| crystal | symmetry | theory | remark | alloy formation enthalpy from the P-3m1 parent compounds Na2O and K2O [meV per atom] |
|---|---|---|---|---|
| KNaO | P3m1 | r2SCAN meta-GGA | doubtful: it relaxed to a cell whose proportions differ from the given one's by over 8% | -18.16 |